rev-vdW-DF2//r²SCAN+rVV10 run on adsorbed Mo(CO)₆ on amorphous SiO₂ at an OH coverage of 4.1 groups per nm², coverage 0.69 per nm², intact (remark: the same calculation in r2SCAN+rVV10 missed its lab check; one small patch, and a learned potential made the glass; the surface is metastable, as it has a lower form) finished: adsorption energy E_ads (negative = exothermic) = -0.64 eV
ωB97M-V//r²SCAN+rVV10 run on CHF₃ on the Si(100)-(2×1):Cl surface, one Cl on every dimer atom, coverage 0.85 per nm², intact (remark: not checked against measurements) finished: adsorption energy E_ads (negative = exothermic) = -0.19 eV